Computed values

tetragonal Ag1 Nb1 Pd14 (space group No. 123), iron substituting for palladium (site 1 of 5), 1 in 28; HSE06; ΔE_sub: -1.3 eV
monoclinic gadolinium oxyorthosilicate (space group No. 14), fluorine substituting for oxygen (site 2 of 5), 1 in 20; r2SCAN; net μ_spin per cell: 55.07 μB; largest local spin magnetic moment μ_spin: 6.682 μB
α-bismuth(III) selenide, tellurium substituting for selenium (6-fold site), 1 in 21; r2SCAN+D3(BJ); ΔE_sub: 0.6 eV
Mg2OS (space group I-42d); MACE-MPA-0+D3(BJ) (machine-learned potential); incompressibility: 74 GPa